Task: estimate the HSE result for O-site C with added H close to the a-HfO2/a-InGaZnO4 interface (6.7 Å into the amorphous InGaZnO4 from interface 1) (remark: one site in one model; this method missed its lab check).
Answer: C-13 Fermi contact hyperfine constant A_iso of the most spin-polarized atom, charge state 0 54.0 MHz

Task: estimate the HSE result for a Si vacancy near the SiO2 interface on both polar faces of 4H-SiC (model 3) (5.8 Å into the 4H-SiC from interface 1, the Si face, (0001), of 4H-SiC against SiO2, at a site bonded to 4 C) (remark: one site in one model; the defect moves or rebonds away from this site; this method missed its lab check).
Answer: C-13 Fermi contact hyperfine constant A_iso of the most spin-polarized atom, charge state +1 122.4 MHz